First-principles data

SevenNet-0 (machine-learned potential) run on RbVMnO6 (Imma), +1.5% biaxial strain in the (100) plane finished: volume per atom = 14.3 Å³ per atom
GGA-PBE run on orthorhombic MnPBr (Pca2₁, orthorhombic), AFM stacking of FM (001) layers finished: ρ = 5.184 g/cc, average distance from each atom to its closest neighbor = 2.388 Å